stannous oxide, ultrathin sheet, +2% in-plane uniaxial strain perpendicular to the shortest lattice vector by PET-OMat-S (machine-learned potential) -> uniaxial stress, positive in tension -0.458 N/m